DFT results

Q: What does DFT (r2SCAN) give for a P-for-N substitution (site 3 of 4) in NbW₄CN₄ in P3m1 (doped with 8.33% phosphorus)?
A: The length of lattice vector a is 2.926 Å, the c-axis length is 14.47 Å, the mean dopant-site bond length (CN = 6) is 2.376 Å and the lattice volume change on a per-atom basis is 3.277 %.

Task: estimate the DFT (r2SCAN) result for Sn8Ge7Si in P1.
Answer: length of lattice vector a 4.312 Å, lattice parameter b 7.501 Å and c-axis length 14.83 Å

Q: What does PBEsol+DMFT give for Ti4PdZn in P4/mmm?
A: The maximum dynamically screened moment of a d shell in the paramagnetic state is 0.121 μB, the max. instantaneous d moment is 1.694 μB and the quasi-particle mass in units of the bare band mass is 1.166.

Task: estimate the HISS result for the Ta₂SnO₆(010) surface in C2/m (film thickness 7.7 Å).
Answer: computed E_gap 4.06 eV